When an H atom (neighbours Zn at 1.63 Å (which has 2 O), Zn at 1.71 Å (3 O); nearest O at 2.58 and 3.10 Å; H at 2.24 Å) at an O vacancy holding two H (charge 0; as two H on metals; the missing O was bonded to 2 Ga and 1 Zn; nearest metals Zn at 1.7 Å, Ga at 2.0 Å, Ga at 2.7 Å, Zn at 2.8 Å and Zn at 3.5 Å) in amorphous InGaZnO4 of low density (5.24 g/cm³) is calculated with DFT-r2SCAN (remark: such values missed their lab check, which had only other elements; a learned potential made the glass; includes a lasting rearrangement of the glass), the quadrupole coupling C_Q of ²H is 0.057 MHz and the field-gradient asymmetry η is 0.49.

When an H atom (neighbours In at 1.81 Å (which has 4 O), In at 2.08 Å (5 O), In at 2.21 Å (3 O); nearest O at 2.47 and 2.63 Å) at an O vacancy holding one H (charge -1; as H on metal; the missing O was bonded to 3 In; nearest metals In at 1.9 Å, In at 2.2 Å, In at 2.4 Å, In at 2.5 Å and Ga at 3.6 Å) in non-crystalline In–Ga–Zn oxide with [In]:[Ga]:[Zn] = 5:1:6 is calculated with LAK on r2SCAN geometries (remark: such values missed their lab check, which had only other elements; a learned potential made the glass; it may ionize in a larger cell; metals trap two of the electrons, and in HSE06 such forms are almost never as stable as charge +1; includes a lasting rearrangement of the glass), the quadrupole coupling C_Q of ²H is 0.056 MHz and the field-gradient asymmetry η is 0.48.

We ran HSE06 on r2SCAN geometries on an H atom (neighbours Ga at 1.61 Å (which has 3 O), Ga at 1.87 Å (4 O); nearest O at 2.37 and 2.42 Å) at an O vacancy holding one H (charge +1; as H on metal; the missing O was bonded to 1 In, 2 Ga and 1 Zn; nearest metals Ga at 2.0 Å, Ga at 2.2 Å, Zn at 2.2 Å, In at 2.6 Å and Ga at 2.9 Å) in non-crystalline In–Ga–Zn oxide with [In]:[Ga]:[Zn] = 2:3:1 (remark: such values missed their lab check, which had only other elements; a learned potential made the glass; includes a lasting rearrangement of the glass) and found that its quadrupole coupling C_Q of ²H is 0.074 MHz and its field-gradient asymmetry η is 0.30.

We ran LAK on r2SCAN geometries on an H atom (of a hydroxyl; nearest O at 0.972 and 2.39 Å; its O has Zn at 2.04 Å (which has 4 O), Zn at 2.12 Å (4 O), Zn at 2.21 Å (5 O)) at interstitial H (charge -1; as a hydroxyl; nearest metals Zn at 2.4 Å, Zn at 2.6 Å, Zn at 2.7 Å, Zn at 2.7 Å and Zn at 2.9 Å) in a-In-Zn-O (cation ratio In:Zn = 1:1) (remark: such values missed their lab check, which had only other elements; a learned potential made the glass; it may ionize in a larger cell; metals trap two of the electrons, and in HSE06 such forms are almost never as stable as charge +1; includes a lasting rearrangement of the glass) and found that its quadrupole coupling C_Q of ²H is 0.285 MHz and its field-gradient asymmetry η is 0.06.

We ran LAK on r2SCAN geometries on an H atom (neighbours In at 1.70 Å (which has 5 O), Ga at 1.88 Å (4 O); nearest O at 2.11 and 2.61 Å) at interstitial H (charge -1; as H on metal; nearest metals In at 1.7 Å, Ga at 1.9 Å, Zn at 2.9 Å, Ga at 3.0 Å and Ga at 3.2 Å) in amorphous In-Ga-Zn oxide (In:Ga:Zn = 3:1:2) (remark: such values missed their lab check, which had only other elements; a learned potential made the glass; usually not the lowest form at this charge) and found that its quadrupole coupling C_Q of ²H is 0.079 MHz and its field-gradient asymmetry η is 0.16.

When an H atom (neighbours Zn at 1.67 Å (which has 3 O), Zn at 1.75 Å (3 O), Zn at 2.17 Å (4 O); nearest O at 2.34 and 2.66 Å) at interstitial H (charge -1; as H on metal; nearest metals Zn at 1.7 Å, Zn at 1.8 Å, Zn at 2.2 Å, Zn at 2.7 Å and Zn at 2.9 Å) in non-crystalline In–Ga–Zn oxide with [In]:[Ga]:[Zn] = 1:1:4 is calculated with DFT-r2SCAN (remark: such values missed their lab check, which had only other elements; a learned potential made the glass; usually not the lowest form at this charge; the sign means little, as η is near 1), the quadrupole coupling C_Q of ²H is 0.044 MHz and the field-gradient asymmetry η is 0.90.

When an H atom (neighbours In at 1.74 Å (which has 5 O), In at 2.14 Å (4 O); nearest O at 2.62 and 2.71 Å) at interstitial H (charge -1; as H on metal; nearest metals In at 1.7 Å, In at 2.1 Å, In at 3.1 Å, In at 3.5 Å and Ga at 4.0 Å) in non-crystalline In–Ga–Zn oxide with [In]:[Ga]:[Zn] = 3:1:1 is calculated with HSE06 on r2SCAN geometries (remark: such values missed their lab check, which had only other elements; a learned potential made the glass; usually not the lowest form at this charge; includes a lasting rearrangement of the glass), the quadrupole coupling C_Q of ²H is 0.070 MHz and the field-gradient asymmetry η is 0.20.

We ran LAK on r2SCAN geometries on an H atom (neighbours Ga at 1.67 Å (which has 4 O), Ga at 1.90 Å (4 O); nearest O at 2.42 and 2.44 Å) at an O vacancy holding one H (charge -1; as H on metal; the missing O was bonded to 3 Ga; nearest metals Ga at 1.8 Å, Ga at 2.0 Å, Ga at 2.3 Å, In at 2.8 Å and Ga at 2.9 Å) in amorphous In-Ga-Zn oxide (In:Ga:Zn = 1:4:1) (remark: such values missed their lab check, which had only other elements; a learned potential made the glass; metals trap two of the electrons, and in HSE06 such forms are almost never as stable as charge +1; includes a lasting rearrangement of the glass) and found that its quadrupole coupling C_Q of ²H is 0.077 MHz and its field-gradient asymmetry η is 0.14.

When an H atom (of a hydroxyl; nearest O at 0.994 and 1.71 Å; its O has Zn at 2.09 Å (which has 5 O), In at 2.18 Å (6 O), In at 2.34 Å (6 O)) at interstitial H (charge +1; as a hydroxyl; nearest metals Zn at 2.3 Å, In at 2.6 Å, In at 2.6 Å, Zn at 2.6 Å and In at 3.0 Å) in non-crystalline In–Ga–Zn oxide with [In]:[Ga]:[Zn] = 4:2:3 is calculated with LAK on r2SCAN geometries (remark: such values missed their lab check, which had only other elements; a learned potential made the glass; the structure isn't a minimum in HSE06; includes a lasting rearrangement of the glass), the quadrupole coupling C_Q of ²H is 0.206 MHz and the field-gradient asymmetry η is 0.06.

When an H atom (of a hydroxyl; nearest O at 1.001 and 1.62 Å; its O has Ga at 1.93 Å (which has 5 O), In at 2.19 Å (6 O)) at interstitial H (charge -1; as a hydroxyl; nearest metals Ga at 2.3 Å, In at 2.5 Å, In at 2.7 Å, In at 2.9 Å and Zn at 3.2 Å) in amorphous In-Ga-Zn oxide (In:Ga:Zn = 2:2:1) is calculated with LAK on r2SCAN geometries (remark: such values missed their lab check, which had only other elements; a learned potential made the glass; metals trap two of the electrons, and in HSE06 such forms are almost never as stable as charge +1), the quadrupole coupling C_Q of ²H is 0.182 MHz and the field-gradient asymmetry η is 0.12.

When an H atom (of a hydroxyl; nearest O at 0.976 and 2.01 Å; its O has In at 2.27 Å (which has 5 O), In at 2.39 Å (6 O), In at 2.43 Å (6 O)) at interstitial H (charge +1; as a hydroxyl; nearest metals In at 2.4 Å, In at 2.5 Å, In at 2.6 Å, In at 2.8 Å and In at 3.3 Å) in a-In-Zn-O (cation ratio In:Zn = 5:1) is calculated with DFT-r2SCAN (remark: such values missed their lab check, which had only other elements; a learned potential made the glass), the quadrupole coupling C_Q of ²H is 0.264 MHz and the field-gradient asymmetry η is 0.06.

We ran DFT-r2SCAN on an H atom (neighbours Zn at 1.67 Å (which has 3 O), In at 1.88 Å (5 O); nearest O at 2.73 and 2.83 Å) at an O vacancy holding one H (charge -1; as H on metal; the missing O was bonded to 3 In and 1 Zn; nearest metals Zn at 1.9 Å, In at 2.2 Å, In at 2.6 Å, In at 3.1 Å and Zn at 3.7 Å) in non-crystalline In–Ga–Zn oxide with [In]:[Ga]:[Zn] = 1:1:2 (remark: such values missed their lab check, which had only other elements; a learned potential made the glass; metals trap two of the electrons, and in HSE06 such forms are almost never as stable as charge +1; includes a lasting rearrangement of the glass) and found that its quadrupole coupling C_Q of ²H is 0.071 MHz and its field-gradient asymmetry η is 0.22.

We ran HSE06 on r2SCAN geometries on an H atom (neighbours In at 1.85 Å (which has 5 O), Zn at 1.90 Å (4 O); nearest O at 2.62 and 2.69 Å) at an O vacancy holding one H (charge -1; as H on metal; the missing O was bonded to 3 In and 1 Zn; nearest metals In at 1.7 Å, Zn at 2.1 Å, In at 2.5 Å, In at 2.6 Å and In at 3.4 Å) in amorphous In-Ga-Zn oxide (In:Ga:Zn = 5:1:3) (remark: such values missed their lab check, which had only other elements; a learned potential made the glass; it may ionize in a larger cell; metals trap two of the electrons, and in HSE06 such forms are almost never as stable as charge +1) and found that its quadrupole coupling C_Q of ²H is 0.036 MHz and its field-gradient asymmetry η is 0.68.

We ran LAK on r2SCAN geometries on an H atom (of a hydroxyl; nearest O at 1.004 and 1.69 Å; its O has Ga at 1.87 Å (which has 4 O), Ga at 1.92 Å (5 O)) at an O vacancy holding two H (charge +2; as one H on metal and a hydroxyl; the missing O was bonded to 2 Ga and 1 Zn; nearest metals Ga at 1.8 Å, Ga at 1.9 Å, Zn at 2.1 Å, Ga at 2.5 Å and Ga at 3.7 Å) in non-crystalline In–Ga–Zn oxide with [In]:[Ga]:[Zn] = 2:1:1 (remark: such values missed their lab check, which had only other elements; a learned potential made the glass) and found that its quadrupole coupling C_Q of ²H is 0.186 MHz and its field-gradient asymmetry η is 0.09.

We ran HSE06 on r2SCAN geometries on an H atom (neighbours Zn at 1.59 Å (which has 4 O); nearest O at 2.61 and 2.66 Å) at interstitial H (charge -1; as H on metal; nearest metals Zn at 1.6 Å, Ga at 2.6 Å, Zn at 2.6 Å, Zn at 3.0 Å and Ga at 3.1 Å) in amorphous Ga-Zn oxide (Ga:Zn = 1:1) (remark: such values missed their lab check, which had only other elements; a learned potential made the glass; usually not the lowest form at this charge) and found that its quadrupole coupling C_Q of ²H is 0.064 MHz and its field-gradient asymmetry η is 0.04.

We ran LAK on r2SCAN geometries on an H atom (of a hydroxyl; nearest O at 0.969 and 2.18 Å; its O has Zn at 1.99 Å (which has 5 O), Zn at 2.01 Å (4 O)) at interstitial H (charge -1; as a hydroxyl; nearest metals Zn at 2.4 Å, Zn at 2.5 Å, Zn at 2.8 Å, In at 2.9 Å and Ga at 2.9 Å) in non-crystalline In–Ga–Zn oxide with [In]:[Ga]:[Zn] = 1:3:2 (remark: such values missed their lab check, which had only other elements; a learned potential made the glass; metals trap two of the electrons, and in HSE06 such forms are almost never as stable as charge +1) and found that its quadrupole coupling C_Q of ²H is 0.293 MHz and its field-gradient asymmetry η is 0.01.

When an H atom (neighbours Ga at 1.70 Å (which has 3 O), Ga at 1.72 Å (3 O); nearest O at 2.67 and 2.73 Å) at an O vacancy holding two H (charge +2; as one H on metal and a hydroxyl; the missing O was bonded to 1 In and 2 Ga; nearest metals Ga at 1.8 Å, Ga at 1.9 Å, In at 2.4 Å, Ga at 3.4 Å and In at 3.8 Å) in a-In-Ga-O (cation ratio In:Ga = 1:1) is calculated with DFT-r2SCAN (remark: such values missed their lab check, which had only other elements; a learned potential made the glass), the quadrupole coupling C_Q of ²H is 0.082 MHz and the field-gradient asymmetry η is 0.27.

We ran DFT-r2SCAN on an H atom (neighbours Zn at 1.58 Å (which has 2 O), Zn at 1.69 Å (3 O); nearest O at 2.47 and 2.68 Å) at interstitial H (charge -1; as H on metal; nearest metals Zn at 1.6 Å, Zn at 1.7 Å, Zn at 2.4 Å, Zn at 2.8 Å and Ga at 3.5 Å) in a-Ga-Zn-O (cation ratio Ga:Zn = 2:1) (remark: such values missed their lab check, which had only other elements; a learned potential made the glass; usually not the lowest form at this charge; includes a lasting rearrangement of the glass) and found that its quadrupole coupling C_Q of ²H is 0.066 MHz and its field-gradient asymmetry η is 0.53.

We ran DFT-r2SCAN on an H atom (neighbours Zn at 1.71 Å (which has 4 O), In at 1.87 Å (4 O); nearest O at 2.70 and 2.76 Å) at an O vacancy holding two H (charge 0; as two H on metals; the missing O was bonded to 2 In and 2 Zn; nearest metals In at 2.1 Å, Zn at 2.2 Å, Zn at 2.3 Å, In at 2.3 Å and Zn at 3.3 Å) in amorphous In-Zn oxide (In:Zn = 2:1) (remark: such values missed their lab check, which had only other elements; a learned potential made the glass) and found that its quadrupole coupling C_Q of ²H is 0.076 MHz and its field-gradient asymmetry η is 0.09.

When an H atom (of a hydroxyl; nearest O at 0.970 and 2.19 Å; its O has Zn at 2.04 Å (which has 5 O), Zn at 2.10 Å (4 O), In at 2.32 Å (6 O)) at interstitial H (charge +1; as a hydroxyl; nearest metals Zn at 2.4 Å, Zn at 2.4 Å, Zn at 2.4 Å, In at 2.5 Å and In at 2.7 Å) in a-In-Zn-O (cation ratio In:Zn = 1:3) is calculated with LAK on r2SCAN geometries (remark: such values missed their lab check, which had only other elements; a learned potential made the glass), the quadrupole coupling C_Q of ²H is 0.283 MHz and the field-gradient asymmetry η is 0.04.

We ran LAK on r2SCAN geometries on an H atom (neighbours In at 1.73 Å (which has 5 O), In at 2.09 Å (5 O); nearest O at 2.39 and 2.69 Å) at an O vacancy holding one H (charge +1; as H on metal; the missing O was bonded to 4 In; nearest metals In at 2.1 Å, In at 2.2 Å, In at 2.3 Å, In at 3.0 Å and Ga at 3.3 Å) in a-In-Ga-O (cation ratio In:Ga = 3:1) (remark: such values missed their lab check, which had only other elements; a learned potential made the glass) and found that its quadrupole coupling C_Q of ²H is 0.061 MHz and its field-gradient asymmetry η is 0.49.

We ran DFT-r2SCAN on an H atom (of a hydroxyl; nearest O at 0.980 and 2.02 Å; its O has In at 2.22 Å (which has 4 O), In at 2.28 Å (5 O), In at 2.47 Å (6 O)) at an O vacancy holding two H (charge +2; as one H on metal and a hydroxyl; the missing O was bonded to 4 In; nearest metals In at 2.0 Å, In at 2.1 Å, In at 2.7 Å, In at 2.8 Å and In at 3.8 Å) in a-In₂O₃ (remark: such values missed their lab check, which had only other elements; a learned potential made the glass) and found that its quadrupole coupling C_Q of ²H is 0.257 MHz and its field-gradient asymmetry η is 0.06.

We ran HSE06 on r2SCAN geometries on an H atom (neighbours In at 1.73 Å (which has 4 O); nearest O at 2.56 and 2.73 Å) at interstitial H (charge -1; as H on metal; nearest metals In at 1.7 Å, Zn at 2.8 Å, In at 3.1 Å, Ga at 3.2 Å and Ga at 3.2 Å) in non-crystalline In–Ga–Zn oxide with [In]:[Ga]:[Zn] = 3:2:1 (remark: such values missed their lab check, which had only other elements; a learned potential made the glass; usually not the lowest form at this charge) and found that its quadrupole coupling C_Q of ²H is 0.060 MHz and its field-gradient asymmetry η is 0.04.

When an H atom (of a hydroxyl; nearest O at 0.968 and 2.30 Å; its O has Ga at 1.88 Å (which has 5 O), Ga at 2.08 Å (6 O)) at interstitial H (charge -1; as a hydroxyl; nearest metals Ga at 2.4 Å, Ga at 2.4 Å, Ga at 2.8 Å, Ga at 3.2 Å and Ga at 3.4 Å) in a-Ga₂O₃ is calculated with LAK on r2SCAN geometries (remark: such values missed their lab check, which had only other elements; a learned potential made the glass; metals trap two of the electrons, and in HSE06 such forms are almost never as stable as charge +1; includes a lasting rearrangement of the glass), the quadrupole coupling C_Q of ²H is 0.291 MHz and the field-gradient asymmetry η is 0.09.